Calculated properties

BEEF-vdW, on RPBE's structures run on Sc₃MgNi₄(11-20) [R-3m, No. 166] finished: BEEF-vdW-computed energy of adsorption for OH = -1.85 eV, Cl adsorption energy (BEEF-vdW) = -2.38 eV, chlorine adsorption energy minus OH adsorption energy calculated with the BEEF-vdW functional = -0.53 eV